DFT results

Within PBE, LaTe₆U₂ (Immm) is found to have a crystal density of 7.88 g/cm3, a decomposition energy (negative if stable) of 99 meV atom⁻¹, an E_coh per atom of 4.29 eV per atom and a density of states at the Fermi level of 0.88 per eV per atom.

Ag₃S₃Sb (Cc) was studied in r²SCAN+rVV10, where its crystal density equals 5.81 g/cm3 and its E_coh per atom equals 3.22 eV per atom. Measurements on Ag3S3Sb (pyrargyrite, R3c) find a density of 5.8 g/cm³ (specific gravity).

Within r2SCAN, O₂₄Re₄Sr₁₁ (I4₁/a) is found to have a crystal density of 6.31 g/cm3, a decomposition energy (negative if stable) of -14 meV atom⁻¹ and an E_coh per atom of 5.73 eV per atom.

Within r2SCAN, GaBP2O8 (P3221) is found to have a crystal density of 3.38 g/cm3, a decomposition energy (negative if stable) of 39 meV atom⁻¹ and an E_coh per atom of 5.57 eV per atom.